DFT results

| Crystal | Symmetry | System | Method | Calculated gap in one spin of a magnetic metal's face [eV] |
|---|---|---|---|---|
| monoclinic Co₂SeS₃ | Pm, monoclinic | face: (1 1 0) | the study of a magnetic slab (r2SCAN) | 1.61 |